Calculated properties

optB88-vdW//rev-vdW-DF2 gives the reaction Mo(CH2CHCH2)Cp(CO)2* → MoCp(CO)2* + CH2CHCH2* on Mo(321) (remark: the same calculation in rev-vdW-DF2 missed its lab check; the barrier may be far too high, as the path may not begin at the reactant's lowest pose; no saddle was found on the path) a barrier along the proposed path, relative to the adsorbed reactant of 0.73 eV and a maximum energy along the proposed reaction path, relative to the gas-phase reactant of -4.45 eV.